According to PBEsol, LaYGaAl (#216) has a density of states within about 0.2 eV of the Fermi level of 0.431 states/eV per atom, a mean Fermi velocity of 4.737 10⁵ m/s, a shear modulus (Hill average) of 37.81 GPa, a Young's modulus (Hill average) of 94.44 GPa, an elastic constant C11 of 87.59 GPa and an elastic constant C12 of 50.26 GPa.